Computed values

Crystal & Symmetry & System & Theory & Remark & Result \\
\hline
MoN & Cmcm & - & DFT (PBEsol) & - & electronic density of states near the Fermi level (within about 0.4 eV) 0.396 states/eV per atom \\
YbNi₄P₂ & P4₂/mnm & neutral point defect V_P, 28-atom supercell & hybrid DFT (HSE06) & - & electronic density of states near the Fermi level (within about 0.4 eV) 0.497 states/eV per atom \\
Nb₄FeP & P4/mcc & point defect Ta_Nb, on 1 of 16 sublattice sites & r2SCAN+SOC & - & electronic density of states near the Fermi level (within about 0.4 eV) 0.871 states/eV per atom \\
Y4PdS2 & Cmcm & neutral Pd vacancy, 28-atom cell & HISS & - & electronic density of states near the Fermi level (within about 0.4 eV) 0.534 states/eV per atom \\
Co₂Pt₃Ni & P4/mmm & point defect Fe_Co (site 1 of 3), 25% Fe substitution & rMGGAC & doubtful & electronic density of states near the Fermi level (within about 0.4 eV) 0.965 states/eV per atom; spin polarization near the Fermi level -52.11 %; total spin magnetic moment of the cell 5.926 Bohr magnetons; largest on-site spin moment 3.339 Bohr magnetons \\
La4CuZn & P4/mmm & neutral Cu-on-Zn antisite, 24-atom cell & r2SCAN+SOC & - & electronic density of states near the Fermi level (within about 0.4 eV) 1.224 states/eV per atom \\
CuSb & P2₁/m & - & HSEsol & - & electronic density of states near the Fermi level (within about 0.4 eV) 0.326 states/eV per atom \\
Pt2CuAl & P4/mmm & - & LDA (VWN) & - & electronic density of states near the Fermi level (within about 0.4 eV) 0.214 states/eV per atom \\
La₄Te₇ & Cmm2 & - & DFT-LDA & - & electronic density of states near the Fermi level (within about 0.4 eV) 0.147 states/eV per atom \\
AgAl₄ & I4/mmm & point defect Cd_Ag, on 1 of 5 sublattice sites & DFT (PBEsol) & doubtful & electronic density of states near the Fermi level (within about 0.4 eV) 0.354 states/eV per atom \\
face-centered cubic Au & - & - & r2SCAN+rVV10 & - & electronic density of states near the Fermi level (within about 0.4 eV) 0.273 states/eV per atom \\
K₂HfTaO₆ & Fm3̄m & neutral point defect Nᵢ, 40-atom supercell & rev-vdW-DF2 & - & electronic density of states near the Fermi level (within about 0.4 eV) 0.216 states/eV per atom \\
YIn3N4 & Pm-3m & neutral Y interstitial, 32-atom cell & DFT (PBEsol) & - & electronic density of states near the Fermi level (within about 0.4 eV) 0.114 states/eV per atom \\
MnPdNi4 & P-1 & - & DFT (r2SCAN) & - & electronic density of states near the Fermi level (within about 0.4 eV) 0.793 states/eV per atom; spin polarization near the Fermi level -58.97 %; largest on-site spin moment 3.734 Bohr magnetons \\
Nb₅Si₃ & Fmmm & point defect Mn_Si (site 2 of 3), on 1 of 12 sublattice sites & hybrid DFT (HSE06) & - & electronic density of states near the Fermi level (within about 0.4 eV) 0.291 states/eV per atom; spin polarization near the Fermi level -7.16 %; total spin magnetic moment of the cell 4.316 Bohr magnetons; largest on-site spin moment 3.826 Bohr magnetons \\
InBi4Te7 & P-3m1 & - & HSE06+D3(BJ) & - & electronic density of states near the Fermi level (within about 0.4 eV) 0.193 states/eV per atom \\
HfZr₄NbN₆ & P3m1 & - & optB88-vdW & - & electronic density of states near the Fermi level (within about 0.4 eV) 0.343 states/eV per atom \\
LaNi2In & Pmma & Cd substituting for In, 1 in 8 & DFT (r2SCAN) & - & electronic density of states near the Fermi level (within about 0.4 eV) 0.654 states/eV per atom \\
Hf₄Rh₃Zn & I4/mmm & point defect Ni_Rh (14-fold site), on 1 of 12 sublattice sites & BEEF-vdW & - & electronic density of states near the Fermi level (within about 0.4 eV) 0.740 states/eV per atom \\
CaGe₃ & I4/mmm & - & hybrid DFT (HSE06) & doubtful & electronic density of states near the Fermi level (within about 0.4 eV) 0.359 states/eV per atom \\
K₂ZrTaO₆ & Fm3̄m & - & DFT (r2SCAN) & - & electronic density of states near the Fermi level (within about 0.4 eV) 0.476 states/eV per atom \\
Pd₅Au₂Zn₂ & C2/m & neutral point defect V_Pd (next to 3 Au, 6 Pd and 3 Zn), 36-atom supercell & hybrid DFT (HSE06) & - & electronic density of states near the Fermi level (within about 0.4 eV) 0.300 states/eV per atom \\
TaIr & Pmma & - & MS-PBEl & - & electronic density of states near the Fermi level (within about 0.4 eV) 0.751 states/eV per atom \\
YIrInGa₄ & P4/mmm & neutral point defect In_Ga, 28-atom supercell & DFT (PBEsol) & - & electronic density of states near the Fermi level (within about 0.4 eV) 0.301 states/eV per atom \\
CeNi₉Si₂ & I4₁/amd & - & SCAN+rVV10 & - & electronic density of states near the Fermi level (within about 0.4 eV) 1.063 states/eV per atom \\
La₄SbP₂Se & P2/m & neutral point defect Pᵢ, 32-atom supercell & DFT-LDA & - & electronic density of states near the Fermi level (within about 0.4 eV) 0.323 states/eV per atom \\
TiIrAl5 & P4/mmm & - & DFT-LDA & - & electronic density of states near the Fermi level (within about 0.4 eV) 0.446 states/eV per atom \\
MgPd2Ga & P4/mmm & Zn substituting for Ga, 1 in 8 & HISS & - & electronic density of states near the Fermi level (within about 0.4 eV) 0.286 states/eV per atom \\
AuCu I & - & - & HSE12 & - & electronic density of states near the Fermi level (within about 0.4 eV) 0.222 states/eV per atom \\
Ag₂V₃S₆Te & P6̄2m & point defect N_S (4-fold site), 5.56% N substitution & AM05 & - & electronic density of states near the Fermi level (within about 0.4 eV) 0.420 states/eV per atom \\
Mg₃AuN & Pm3̄m & - & DFT-LDA & - & electronic density of states near the Fermi level (within about 0.4 eV) 0.313 states/eV per atom \\
Ru3Ge7 & Im-3m & neutral Ge vacancy (4-fold site), 40-atom cell & hybrid DFT (HSE06) & - & electronic density of states near the Fermi level (within about 0.4 eV) 0.355 states/eV per atom \\